Simulation summary

[r2SCAN] zeta′-GaAg2: total magnetic moment per atom = 0.00 μ_B/atom
[r2SCAN] RbNaGe2O5 [P21]: single-particle level of the hole polaron measured from the VBM = 2.61 eV, self-trapped hole (STH) binding energy = 1.21 eV